Calculated properties

Calculations on an In atom (bonded to 6 O at 2.08 to 2.54 Å) in amorphous InGaZnO4 (defect-free, quenched sample 2) with LAK on r2SCAN geometries (remark: such values missed their lab check, which had only other elements; a learned potential made the glass; the sign means little, as η is near 1) yield a QCC C_Q for In-115 of 115 MHz.